{"compound": "Al₂BaO₄", "space_group": "#5", "system": "-2.4% uniaxial strain along [001]", "method": "PET-OMat-S (machine-learned potential)", "E_strained − E_unstrained [meV per atom]": 4.135, "uniaxial stress (tension positive) [GPa]": -2.820}
{"compound": "beta-Cu2HgI4", "space_group": "I-42m", "system": "-1.5% uniaxial strain along [001]", "method": "r2SCAN", "E_strained − E_unstrained [meV per atom]": 0.364, "uniaxial stress (tension positive) [GPa]": -0.229}
{"compound": "Ti8Mo2NiPt", "space_group": "I4/mmm", "system": "+0.75% biaxial strain in the (100) plane", "method": "EAM (force field)", "E_strained − E_unstrained [meV per atom]": 1.327, "avg. in-plane stress (+ = tension) [GPa]": 1.688}
{"compound": "2H delafossite AlCuO₂", "system": "-4.5% uniaxial strain along [1-100], other dimensions held", "method": "rigid-ion Morse (force field)", "E_strained − E_unstrained [meV per atom]": -5.462, "uniaxial stress (tension positive) [GPa]": -10.36}
{"compound": "ZrTe", "space_group": "#129", "system": "-1.2% biaxial strain in the (001) plane", "method": "rVV10", "E_strained − E_unstrained [meV per atom]": 4.460, "avg. in-plane stress (+ = tension) [GPa]": -2.193}
{"compound": "Ag₅BrI₄", "space_group": "#139", "system": "-2% biaxial strain in the (110) plane", "method": "PBEsol", "E_strained − E_unstrained [meV per atom]": 5.741, "avg. in-plane stress (+ = tension) [GPa]": -1.879}
{"compound": "AlGa₂N₃", "space_group": "#119", "system": "-1.5% biaxial strain in the (110) plane", "method": "LDA", "E_strained − E_unstrained [meV per atom]": 4.527, "avg. in-plane stress (+ = tension) [GPa]": -4.304}
{"compound": "Mg₄TeSe₃", "space_group": "#221", "system": "+2% biaxial strain in the (111) plane", "method": "PET-OMat-S (machine-learned potential)", "E_strained − E_unstrained [meV per atom]": 6.399, "avg. in-plane stress (+ = tension) [GPa]": 2.212}
{"compound": "In3GaN4", "space_group": "I-42m", "system": "+2% biaxial strain in the (001) plane", "method": "r2SCAN", "E_strained − E_unstrained [meV per atom]": 5.340, "avg. in-plane stress (+ = tension) [GPa]": 2.999}
{"compound": "Mo₂STe₃", "space_group": "#164", "system": "-3% biaxial strain in the (0001) plane", "method": "BEEF-vdW", "E_strained − E_unstrained [meV per atom]": 23.78, "avg. in-plane stress (+ = tension) [GPa]": -5.249}
{"compound": "Bi₂O₂Te", "space_group": "#139", "system": "+0.8% biaxial strain in the (110) plane", "method": "MACE-MPA-0 (machine-learned potential)", "E_strained − E_unstrained [meV per atom]": 1.282, "avg. in-plane stress (+ = tension) [GPa]": 1.225}
{"compound": "ZnMg₃O₄", "space_group": "#156", "system": "+1.5% biaxial strain in the (0001) plane, other dimensions held", "method": "r2SCAN", "E_strained − E_unstrained [meV per atom]": 4.909, "avg. in-plane stress (+ = tension) [GPa]": 4.533}